Task: estimate the r²SCAN result for Br substituting for Te in Ti5Te4 (I4/m) (1 in 12).
Answer: DOS near EF (about ±0.4 eV) 0.806 states/eV per atom

Task: estimate the PBEsol result for a neutral Ge-on-Bi antisite in GeBi2Se4 (R-3m) (under +0.8% of biaxial strain in the (0001) plane (on the ordered crystal's own axes), 28-atom cell).
Answer: DOS near EF (about ±0.4 eV) 0.413 states/eV per atom

Task: estimate the MS-PBEl result for PtTe2 (P-3m1).
Answer: DOS near EF (about ±0.4 eV) 0.379 states/eV per atom

Task: estimate the r²SCAN+D3(BJ) result for Sr substituting for La in LaPd2Au (Pmma) (1 in 8).
Answer: DOS near EF (about ±0.4 eV) 0.352 states/eV per atom

Q: What does GAM give for ScHfPt4In2 (P-6m2)?
A: The DOS near EF (about ±0.4 eV) is 0.535 states/eV per atom.

Q: What does MS-B86bl give for CrNi7 (P-6m2, no. 187)?
A: The DOS near EF (about ±0.4 eV) is 1.338 states/eV per atom, the spin polarization near the Fermi level is -22.82 % and the largest atomic spin magnetic moment is 2.382 μ_B.

Task: estimate the HSE06 result for a neutral Si-on-Ag antisite in SrAgSi (I-4m2) (30-atom cell).
Answer: DOS near EF (about ±0.4 eV) 0.412 states/eV per atom

Task: estimate the r²SCAN+SOC result for Mg4Rh5Zn (P4/mmm, no. 123).
Answer: DOS near EF (about ±0.4 eV) 0.678 states/eV per atom

Task: estimate the r²SCAN result for neutral interstitial H (H_{i}) in AuMnPd2 (P4/mmm, no. 123) (32-atom cell).
Answer: DOS near EF (about ±0.4 eV) 0.341 states/eV per atom, spin polarization near the Fermi level -0.32 %, net spin magnetization integrated over the cell 36.26 μ_B and largest atomic spin magnetic moment 4.315 μ_B

Task: estimate the HSE06 result for a neutral Sc interstitial in Sc5Pd2As (Fmmm) (32-atom cell).
Answer: DOS near EF (about ±0.4 eV) 0.574 states/eV per atom

Task: estimate the HSEsol result for a neutral K monovacancy (V_{K}) (site 1 of 2) in K3Nb2O9Ti (P-3m1, no. 164) (30-atom cell).
Answer: DOS near EF (about ±0.4 eV) 0.377 states/eV per atom

Q: What does HSEsol give for L12 Pd3V (remark: not the ground state)?
A: The DOS near EF (about ±0.4 eV) is 0.486 states/eV per atom, the spin polarization near the Fermi level is 19.11 % and the largest atomic spin magnetic moment is 2.033 μ_B.

Task: estimate the HSE06 result for a neutral Rh monovacancy (V_{Rh}) in AuMg2Rh (P4/mmm, no. 123) (32-atom cell).
Answer: DOS near EF (about ±0.4 eV) 0.241 states/eV per atom

Q: What does r²SCAN give for a neutral Te-on-Hf antisite (11-fold site) in Hf6PtTe2 (P31m) (27-atom cell)?
A: The DOS near EF (about ±0.4 eV) is 0.587 states/eV per atom.

Q: What does GAM give for La3TiPd12 (P4/mmm)?
A: The DOS near EF (about ±0.4 eV) is 0.308 states/eV per atom.

Q: What does HSE06 give for a Cu atom occupying an Ir lattice site (Cu_{Ir}) in Hf2IrMn (Fm-3m, no. 225) (1 in 8)?
A: The DOS near EF (about ±0.4 eV) is 0.238 states/eV per atom.

Q: What does HSE06 give for InNTi2 (P6_3/mmc, no. 194)?
A: The DOS near EF (about ±0.4 eV) is 0.354 states/eV per atom.

Task: estimate the PBEsol result for a Mo atom occupying a Mn lattice site (Mo_{Mn}) in Ir3La2MnP4 (P-4m2, no. 115) (1 in 4).
Answer: DOS near EF (about ±0.4 eV) 0.494 states/eV per atom, spin polarization near the Fermi level -1.33 %, net spin magnetization integrated over the cell 1.473 μ_B and largest atomic spin magnetic moment 2.263 μ_B

Task: estimate the HSE06 result for Mg substituting for In in PdAu2In (I-4m2) (1 in 8).
Answer: DOS near EF (about ±0.4 eV) 0.268 states/eV per atom

Q: What does N12 give for V5P3 (P63/mcm)?
A: The DOS near EF (about ±0.4 eV) is 0.957 states/eV per atom.

Task: estimate the PBEsol result for TiNi3Si4 (Pm).
Answer: DOS near EF (about ±0.4 eV) 0.536 states/eV per atom

Task: estimate the BEEF-vdW result for P substituting for N (site 3 of 6) in Nb6WCN6 (Cm) (1 in 12).
Answer: DOS near EF (about ±0.4 eV) 0.167 states/eV per atom

Task: estimate the MS1 result for a neutral B interstitial in NbMo3As6 (Cm) (30-atom cell).
Answer: DOS near EF (about ±0.4 eV) 0.403 states/eV per atom

Q: What does N12 give for Au3Cr (I4/mmm, no. 139)?
A: The DOS near EF (about ±0.4 eV) is 0.402 states/eV per atom and the largest atomic spin magnetic moment is 3.547 μ_B.

Q: What does HSE06 give for Ce substituting for Nb in beta-Nb2C (P-31m) (1 in 18)?
A: The DOS near EF (about ±0.4 eV) is 0.425 states/eV per atom.

Task: estimate the vdW-DF2 result for AlFeHfPt (F-43m, no. 216).
Answer: DOS near EF (about ±0.4 eV) 0.459 states/eV per atom, spin polarization near the Fermi level 58.81 % and largest atomic spin magnetic moment 1.069 μ_B

Task: estimate the rVV10 result for Ga16TaTe15 (P3m1).
Answer: DOS near EF (about ±0.4 eV) 0.228 states/eV per atom

Task: estimate the HSE06 result for a Li atom occupying a Ni lattice site (Li_{Ni}) in CuAl2-type NiTa2 (25% Li).
Answer: DOS near EF (about ±0.4 eV) 0.718 states/eV per atom

Task: estimate the PBEsol result for a neutral Ge-on-Si antisite defect (Ge_{Si}) (next to 2 Ge, 4 Mo, 4 Ru and 4 Si) in Ge2Mo2Ru3Si3 (P2/m, no. 10) (30-atom cell).
Answer: DOS near EF (about ±0.4 eV) 0.627 states/eV per atom

Q: What does r²SCAN give for In substituting for Zn in Zr2CoZn (P4/mmm) (1 in 8)?
A: The DOS near EF (about ±0.4 eV) is 0.596 states/eV per atom, the net spin magnetization integrated over the cell is 0.000 μ_B and the largest atomic spin magnetic moment is 1.642 μ_B.

Task: estimate the HSEsol result for a neutral Ag monovacancy (V_{Ag}) in AgInMg3 (Pm-3m, no. 221) (30-atom cell).
Answer: DOS near EF (about ±0.4 eV) 0.296 states/eV per atom

Task: estimate the PBEsol result for Rh2SnY5 (Fmmm, no. 69).
Answer: DOS near EF (about ±0.4 eV) 0.945 states/eV per atom